Calculated properties

clean NiSi(010) slab (Miller indices referred to the Pnma cell with b shortest), surface Ni atom (bonded to H and 4 Si, and to Si of the adsorbate; 0.1 Å above the adsorbate-free surface's top heavy atom) beside reacted SiH4 (split into SiH3 (on Ni and Si) and H (on Si)), surface concentration Γ = 0.89 nm⁻² by RPBE ΔSCF on r2SCAN+rVV10 geometries (remark: its lab check passed, but had no case like this; the thin slab distorts; the surface is metastable, as it has a lower form; its calibration, in a metal, may not carry over; other products may be lower) => core-level Ni 2p3/2 binding energy (from the Fermi level, calibrated to one measured line) 853.19 eV